First-principles data

Hf3ZrN4 (Pm-3m) / DFT-PBE / D(E) averaged from about 0.4 eV below to about 0.4 eV above E_F 0.314 states/eV per atom / enthalpy of mixing ΔH_mix from the Fm-3m end members ZrN and HfN 0.369 meV per atom
CsCl-type AlIr, neutral H interstitial, 32 atoms per supercell / optB88-vdW (remark: doubtful) / D(E) averaged from about 0.4 eV below to about 0.4 eV above E_F 0.306 states/eV per atom